Computed values

* K5Tl3O (No. 63): r2SCAN meta-GGA heat of formation -0.52 eV per atom